formula	space group	theory	remark	total magnetic moment per atom [μ_B/atom]
monoclinic Cs4FeRuO6	No. 5	r2SCAN+U	the magnetic order is undecided	0.33
rhombohedral Y2Os3In	No. 166	revTPSS	-	0.00
CdZnSiSe4	P222	r2SCANh	-	0.00
monoclinic NbSbO5	No. 12	hybrid DFT (HSE06)	-	0.00
cubic Ca3YO4	No. 221	DFT (r2SCAN)	-	0.00
monoclinic Li2Sr2Ca2Ge2Te4Se3	No. 8	r2SCAN+rVV10	-	0.00
wurtzite AlN	P63mc	DFT (r2SCAN)	-	0.00
Hg2SiTe4	I-4	r2SCAN+rVV10	-	0.00
Sr16Ni13H48	Fm-3m	DFT-PBEsol	-	0.00
rhombohedral Li2Sr5Ca10Si4S18	No. 166	r2SCAN+rVV10	-	0.00
orthorhombic Nb3CAs	No. 63	DFT-PBEsol	-	0.00
hexagonal AgNb6S8	No. 174	DFT-PBEsol	-	0.00
rhombohedral CsAuZn	No. 166	DFT (r2SCAN)	-	0.00
beta-Cu3V2O8	-	r2SCAN+U	-	0.00
monoclinic BeTiGe3O9	No. 12	hybrid DFT (HSE06)	-	0.00
tetragonal AgZnPS4	No. 82	r2SCAN+rVV10	-	0.00